First-principles data

| Crystal | Method | Remark | out-of-plane height of Zn above the monolayer's outer atomic plane in the 0 charge state [Å] | Atomic charge of Zn by Bader partitioning, total charge 0 [e] |
|---|---|---|---|---|
| Zn adatom on free-standing monolayer 2H-WS2 | HSE | such sites, shapes and spins missed their lab check | 3.56 | 0.03 |